Q: What does r2SCAN give for a (001) slab of monoclinic aluminum niobate (18.5 Å thick)?
A: The surface energy is 0.9 J/m².

Task: estimate the r2SCAN result for Ni$_3$Ti$_2$ (Cmcm, no. 63).
Answer: lattice constant a 13.25 Å, lattice constant b 4.433 Å and lattice constant c 4.295 Å

Q: What does r²SCAN+D3(BJ) give for C substituting for N (site 7 of 7) in In3GaAl3N7 (Cm) (1 in 21)?
A: The net spin moment of the cell is 1 μB and the largest spin moment on one atom is 0.387 μB.

Task: estimate the PBEsol result for zirconium carbosulfide MAX phase (remark: doubtful: the average over energy may be far from the value at the Fermi level itself, and can even change the other way).
Answer: density of states within about 0.4 eV of the Fermi level 0.224 states/eV per atom

Q: What does MACE-MPA-0 (machine-learned potential) give for a (100) slab of InZnNO (Pca2$_1$, no. 29) (14.7 Å thick)?
A: The surface energy is 1.1 J/m².

Q: What does HSE12s give for a sulfur-for-tellurium substitution (S$_\text{Te}$) in SnCu$_2$BeTe$_4$ (I$\bar{4}$, no. 82) (1 of 16 replaced)?
A: The calculated widest gap near the Fermi level is 1.021 eV and the calculated gap between filled and empty levels is 1.021 eV.

Q: What does vdW-DF-cx give for AlZnCuNi (P4mm, no. 99)?
A: The density of states within about 0.2 eV of the Fermi level is 0.337 states/eV per atom and the mean Fermi velocity is 8.137 10⁵ m/s.

Task: estimate the PET-OMat-S (machine-learned potential) result for a neutral vacancy on the titanium sublattice (V$_\text{Ti}$) in Cu$_3$TiS$_4$ (I$\bar{4}$2m, no. 121) (relative to the pure elements, supercell of 32 atoms).
Answer: defect formation energy 5.6 eV